rev-vdW-DF2 run on bare W(110) substrate, ordered monolayer of the amine C4H11N (R-NH2 → RNH2*, R = butyl), coverage 4.04 molecules nm⁻², 2 per surface cell (remark: not checked against measurements) finished: energy of reaction per attached molecule starting from the unfunctionalised substrate and the gas (negative if downhill) = -1.40 eV, monolayer formation energy per unit area from the uncoated surface and the gas (negative if favourable) = -5.6 eV/nm², bare-surface work function Φ0 = 5.07 eV
HSE06 run on interstitial hydrogen in amorphous gallium zinc oxide (Ga:Zn = 1:2), structure 6, 156 atoms per cell (remark: a learned potential made the glass; the activation energy is too high, to judge by measurements; a lower path may be missing) finished: macroscopic migration barrier, highest saddle on the easiest long-range path minus deepest-site energy, q = +1 = 1.36 eV
HSE06 run on antiferrodistortive strontium titanate, missing Ti atom (v_Ti), charge -3, spin 1/2, about C1 symmetry, nucleus: O with 2 Ti at 1.97 to 2.07 Å and 3 Sr at 2.70 to 2.80 Å, 2.33 Å from the atom with the most spin (remark: this charge is never the stable one; some of the distortion may be the host's own) finished: a_iso(¹⁷O) = -49.3 MHz, electron–nuclear dipolar coupling constant T for ¹⁷O (A∥ = A_iso + 2T) = -44.1 MHz, ¹⁷O nuclear quadrupole coupling e²Qq/h = -4.10 MHz, asymmetry parameter η = 0.45, spin density integrated over the atom's Voronoi cell = 0.271 electrons, l = 0 projected spin population in the atom's PAW sphere = 0.008 electrons
PBE0-D3(BJ)//ωB97X-D3(BJ) run on reaction of Al(CH3)2Cl with HCOOH to form Al(HCOO)(CH3)Cl and CH4 in the gas phase finished: ΔH of reaction at 298 K = -196.1 kJ/mol
ωB97M-V/SMD//B3LYP-D4 run on aqueous-phase oxidation of GeH3-H at the Ge-H bond by the HO2⁻ anion, one-step oxidation, [etchant] = 1 M, 3 extra explicit H2O (remark: this method missed its lab check; the change with temperature is unreliable; probably too high, as this functional overestimates saddles with a long O-O bond; ωB97M-V's barriers for Ge and SiGe are far above those from measured etch rates) finished: largest free energy barrier at 80 °C measured from the reactants or any preceding minimum = 146.5 kJ/mol, log10 of the Eyring rate constant per bond (s⁻¹) at 80 °C and 1 M etchant = -8.8
r2SCAN+rVV10 run on Cu2O(100) with a bridging OH density of 5.6 nm⁻², as a model of the native oxide on Cu, reaction O-H* + HfCl4 → O-HfCl3* + HCl, surface cell area 1.43 nm² (remark: this method missed its lab check on barriers) finished: activation barrier relative to the adsorbed state = 0.89 eV, TS energy relative to separated reactants = -0.92 eV
r²SCAN run on amorphous InGaZnO4 (cooled at 270 K/ps), Zn atom (bonded to 4 O; 3.15 Å from the defect) (the higher in coupling of 2 such) at interstitial H (charge +1; as a hydroxyl; nearest metals Ga at 2.4 Å, Zn at 2.4 Å, Zn at 2.6 Å, Zn at 2.9 Å and Zn at 3.2 Å) (remark: such values missed their lab check; a learned potential made the glass) finished: C_Q(⁶⁷Zn) = 17.8 MHz, electric field gradient asymmetry parameter = 0.77
RPBE//rev-vdW-DF2 run on reaction W(cyclo[CCHCHCHCHCH])(C6H6)* → W(C6H6)* + cyclo[CCHCHCHCHCH]* on Si-terminated tetragonal WSi2(112) finished: transition-state energy relative to the adsorbed reactant = 0.05 eV
HSE06 run on interstitial F in a stack of amorphous SiO2 between Ru(0001) electrodes with 1.1 more O per nm², 3.5 Å inside the electrode from interface 2, 10.5×10¹³ per cm² (remark: one site in one model; run without spin) finished: Bader charge of the F atom = -0.71 e
ωB97M-V/SMD//B3LYP-D4 run on the aqueous cleavage of the Si-N bond of Si(NH2)2F-NHSiH3 (a cluster model of silicon nitride) by water (helped by NH3), 3 further explicit waters, etchant at 1 mol/L, associative path (remark: this method missed its lab check; in ωB97M-V/SMD it lies below a neighboring minimum, so is no barrier from that side) finished: relative Gibbs energy of TS2 (hydrogen transfer, 25 °C, separated reactants as zero) = 23.0 kJ/mol, relative Gibbs energy of the third transition state (hydrogen transfer, 25 °C, separated reactants = 0) = -5.0 kJ/mol
LDA on r2SCAN geometries run on TaC (Fm-3m), slip by 1/2[1-10] on (110), under 3% tensile strain along the plane's normal, counting the work against that constant stress (remark: not checked against measurements) finished: unstable stacking-fault energy, relaxed only along the normal = 1115 mJ/m²
r2SCAN ΔSCF run on amorphous In-Ga oxide (In:Ga = 3:1), In atom (with a share of the trapped electrons; neighbours O at 2.08, 2.10, 2.19, 2.27 and 2.38 Å; nearest metal In at 3.05 Å; 5.49 Å from the defect) at interstitial H (charge -1; as a hydroxyl; nearest metals In at 2.6 Å, Ga at 2.6 Å, In at 2.8 Å, In at 2.8 Å and In at 3.1 Å) (remark: not checked against measurements; a learned potential made the glass; it may ionize in a larger cell; metals trap two of the electrons, and in HSE06 such forms are almost never as stable as charge +1; includes a lasting rearrangement of the glass; without the cell's charged background, about 0.2 eV higher per unit of positive charge) finished: ΔEB(In 3d) with respect to the pristine-film In average = -0.80 eV
rev-vdW-DF2 run on adlayer of P atoms on Mo/Si-terminated t-MoSi2(110), supercell area of 1.25 nm² finished: work function at a coverage of 0.8 per nm² = 4.64 eV, average Bader charge per adsorbate at a coverage of 0.8 nm⁻² = -1.11 e, work function at a coverage of 2.4 per nm² = 4.95 eV, average Bader charge per adsorbate at a coverage of 2.4 nm⁻² = -1.09 e, work function at a coverage of 5.6 per nm² = 5.62 eV, average Bader charge per adsorbate at a coverage of 5.6 nm⁻² = -0.99 e
rev-vdW-DF2 run on elementary step cyclo[CCHCHCHCH]* ⟶ cyclo[CCCHCHCH]* + H* on the Al-terminated (001) facet of θ-phase CuAl2 (remark: this method missed its lab check; the surface itself rearranges) finished: transition-state energy relative to the adsorbed reactant = 1.33 eV
rev-vdW-DF2 run on reaction chain-C6* → 2 CCC* on Al/Rh-terminated RhAl(110), chain-C6: a chain of bare carbon atoms (remark: a much lower path may exist) finished: stretched C–C distance of the dissociating bond in the transition state = 2.38 Å, TS imaginary mode frequency with a frozen slab (absolute value) = 193 cm⁻¹, net charge on the adsorbate at the saddle point (Bader partitioning) = -3.55 e, zero-point energy correction to the forward activation energy = -0.05 eV
HSE06 run on Li3Pb (Fm-3m), structure optimized with r2SCAN finished: ballistic-limit conductance per cross-sectional area, current crossing the (001) plane = 0.578 ×10¹⁵ S/m², ballistic-limit conductance per cross-sectional area, current crossing the (110) plane = 0.586 ×10¹⁵ S/m², ballistic-limit conductance per cross-sectional area, current crossing the (111) plane = 0.592 ×10¹⁵ S/m²
detailed balance with unit sticking on rev-vdW-DF2 run on C6H6 adsorbed on Ni(111) (remark: this method missed its lab check on binding energies) finished: lg(k_des/s⁻¹) at T = 200 °C = -2.1, lg(k_des/s⁻¹) at T = 300 °C = 1.2, lg(k_des/s⁻¹) at T = 400 °C = 3.5
PBEsol ΔSCF on r2SCAN+rVV10 geometries run on clean NiSi(010) surface (indexed in Pnma with b as the shortest axis), surface Ni atom (bonded to 4 Si, and to S of the adsorbate; 0.2 Å above the adsorbate-free surface's top heavy atom) beside intact adsorbed MeSH, areal coverage of 0.89 per square nanometer (remark: its lab check passed, but had no case like this; the thin slab distorts; the surface is metastable, as it has a lower form; at best metastable, as a reacted form is lower) finished: ΔEB(Ni 2p3/2) relative to the substrate line = -0.63 eV
HSE06 on r2SCAN geometries run on amorphous In-Ga-Zn oxide (In:Ga:Zn = 1:2:1), O atom (bonded to 2 Ga and 1 Zn; 2.61 Å from the defect) at interstitial H (charge -1; as a hydroxyl; nearest metals Zn at 2.3 Å, Ga at 2.4 Å, Zn at 2.9 Å, In at 2.9 Å and Ga at 3.0 Å) (remark: such values missed their lab check; a learned potential made the glass; metals trap two of the electrons, and in HSE06 such forms are almost never as stable as charge +1; includes a lasting rearrangement of the glass) finished: oxygen-17 quadrupolar coupling C_Q = 5.35 MHz
RPBE run on intergranular diffusion of Zn along the Σ9 (221)[1-10] symmetric tilt boundary in fcc Al (remark: the same calculation in r2SCAN missed its lab check) finished: activation energy for diffusion along [1-10] (including any defect formation energy) = 0.67 eV, activation energy for diffusion along [11-4] (including any defect formation energy) = 0.81 eV, change in diffusion activation energy from bulk to boundary (direction of lowest activation energy) = -0.50 eV, Qgb,min − Q_bulk + E_seg = -0.62 eV
PBEsol + defect scattering theory run on Ir (Fm-3m), Mo on Ir's site (remark: spin-orbit coupling would change it) finished: residual resistivity per atomic percent in the dilute limit = 1.74 μΩ cm per at.%
ωB97M-V//ωB97X-D3(BJ) run on reaction W(CO)5(OH2)⁺(g) → W(CO)4(OH2)⁺(g) + CO(g) (remark: not checked against measurements; far from the other functionals) finished: dissociation energy at 0 K = 1.52 eV
HISS run on V_O + H near the interface of a-Al2O3 on a-InGaZnO4, a-InGaZnO4 side of interface 1, d = 0.2 Å (remark: one site in one model; a lower structure may be missing; the passivant doesn't stay bonded at the defect; its depth differs with its charge; not checked against measurements) finished: binding energy of H relative to a free H atom (positive if bound), charge state +2 before and after binding = 1.35 eV, E_bind of H (isolated-atom reference, positive = stable against loss of the atom), EF at the amorphous InGaZnO4 VBM = 6.02 eV, energy released on binding a free H atom, with the Fermi level at mid-gap of amorphous InGaZnO4 = 4.25 eV
r2SCAN with semicore states run on non-crystalline In–Ga–Zn oxide with [In]:[Ga]:[Zn] = 1:3:6, O atom (bonded to 1 Ga and 2 Zn at 1.83 to 1.98 Å), quenched structure 4, no defects (remark: such values missed their lab check; a learned potential made the glass) finished: oxygen-17 quadrupolar coupling C_Q = 5.79 MHz